Formula, Symmetry, Case, Method, Remark, Result
amorphous In-Ga-Zn oxide (In:Ga:Zn = 2:3:1), -, "O atom (bonded to 1 In, 2 Ga and 1 Zn; 2.72 Å from the defect) at interstitial H (charge -1; as H on metal; nearest metals In at 1.9 Å, In at 2.0 Å, Ga at 3.0 Å, Ga at 3.2 Å and In at 3.4 Å)", LAK on r²SCAN geometries, "such values missed their lab check; a learned potential made the glass; the structure isn't a minimum in HSE06; usually not the lowest form at this charge; the sign means little, as η is near 1", NQCC C_Q for ¹⁷O -2.77 MHz
4H-CSi, -, "B_C center, 4H polytype, charge 0, nearly C3v symmetry, atom: the defect's B, with 4 Si as neighbours", HSE06 at r²SCAN's lattice, -, "ω_E (stiffest axis, all other atoms clamped, 96-site cell, 1 k-point) 756 cm-1"
sapphire (Al2O3), -, "Mg_Al-Mg_Al associate, charge +1, spin 3/2, about C1 symmetry, nucleus: Mg with 6 O at 1.94 to 2.18 Å, part of the defect, 1.99 Å from the atom with the most spin", PBEsol on HSE06 geometries, the ground state is unsure; the isotropic part lacks core polarization, isotropic hyperfine constant a(²⁵Mg) 1.55 MHz; anisotropic ²⁵Mg hyperfine coupling constant b (A∥ = a + 2b) -0.18 MHz
"near-interface V_O, amorphous HfO2 on 1L WS2", -, "3.2 Å into the amorphous HfO2 from interface 1, total charge 0, reaction: among the atoms of the O vacancy + H2, a step that breaks Hf-H and forms Hf-H", RPBE, one path at one site in one model; not checked against measurements, energy change from the isolated neutral site and gaseous H2 to the final state -1.17 eV
quartz (O2Si), "P3_221, #154", "K_i-Ge_Si associate, charge 0, spin 1/2, about C1 symmetry, nucleus: K with 8 O at 2.43 to 2.88 Å, part of the defect, 3.09 Å from the atom with the most spin", HSE06, this charge is never the stable one; the isotropic part lacks core polarization, smallest-magnitude principal value of the ³⁹K hyperfine tensor 0.77 MHz; second-largest-magnitude principal hyperfine constant of ³⁹K 0.78 MHz; largest-magnitude principal value of the ³⁹K hyperfine tensor 1.04 MHz
gaseous Mo(CO)5(thf)⁺, -, "doublet, cation of: pentacarbonyl(tetrahydrofuran)molybdenum", ωB97X-D3(BJ), -, minimum Mo–C distance between central atom and ligand 2.058 angstrom; longest centre–ligand distance r_max(Mo–C) 2.104 angstrom; distance between the central Mo atom and a coordinating O atom 2.161 angstrom; smallest C–Mo–C bond angle 85 degrees; largest angle subtended at Mo by two C atoms 179 degrees; smallest C–Mo–O bond angle 91 degrees
"InMe3 adsorbed on GaN(0001), with H on three in four of the top Ga atoms", -, "non-dissociative adsorption, θ = 0.95 nm⁻²", HSE06-D3//r²SCAN+rVV10, "not checked against measurements; the slab has an unscreened polarization field; at best metastable, as a reacted form is lower in r2SCAN+rVV10; a bond of the surface opens", "adsorption energy, negative when adsorption is favourable -1.60 eV"
uncovered (111) face of iridium, -, "band of the symmetric Ir-Si stretch of Si bonded to two C and two Ir (mixed with the skeletal bend at Si bonded to two C and two Ir; one mode per cell) at the reacting site after the step SiMe3* → SiMe2* + Me* (earlier: SiMe3(NMe2) dissociates at its bond to NMe2), 1.0 nm² surface cell", PBEsol, not checked against measurements; the product may have lower forms, out-of-plane IR intensity per cell 1.3 km/mol
MoOCl3 adsorbed on Mo(110) precovered with 10.7 H per nm², -, 1.12 nm² cell, rev-vdW-DF2, this method missed its lab check on clean surfaces; it may split as it lands; an adsorbed state may be short-lived, "change in adsorbate binding energy from the clean surface (positive = weakened, negative = strengthened) 1.01 eV"
bare GaAs(110) surface, -, "reaction GaCl3(g) → GaCl2* + Cl* (dissociative adsorption; GaCl2 goes to the Ga atom and Cl to the As atom) at two top atoms that face each other across a trough (bare Ga and bare As), 1.35 nm² supercell", rev-vdW-DF2//r²SCAN+rVV10, not checked against measurements, "adsorption energy prior to reaction, negative for binding -2.00 eV; reaction energy ΔE, separated reactants → product -0.65 eV"
clean Pt(111) single-crystal surface, -, "ordered monolayer of the phosphonic acid C4H11O3P (R-PO(OH)2 → RPO3H* + ½ H2, R = butyl), surface density 3.75 molecules per nm², 1 in each cell", r²SCAN+rVV10 on rev-vdW-DF2 geometries, not checked against measurements, "ΔE_rxn per molecule (vs uncoated surface + gas, negative if favourable) -1.32 eV; work function of the bare surface 5.85 eV"
an extra Ru atom in amorphous SrTiO3, -, "charge 0, mean over cells' lowest sites", r²SCAN+rVV10 on r²SCAN geometries, not checked against measurements; a learned potential made the glass, solution energy with respect to elemental bulk Ru 2.55 eV; solution energy relative to a free ruthenium atom -4.12 eV